Calculated properties

| Compound | Space group | Method | Result |
|---|---|---|---|
| Y4PtAsSe2 | P2/m | r2SCAN meta-GGA | reflectance (450 nm) 32 %; reflectance (550 nm) 27 %; reflectance (633 nm) 19 %; reflectance (650 nm) 18 % |
| UIBr$_{6}$ | C2/m | r2SCAN+rVV10 | electrons per atom (filled shells, U 6d) 2.5; electrons per atom (filled shells, U 5f) 2.8; band centre from the valence band top (filled shells, U 5f) -0.85 eV; electrons per atom (filled shells, I 5p) 4.8; band centre from the valence band top (filled shells, I 5p) -1.18 eV; electrons per atom (filled shells, Br 4p) 5.1 |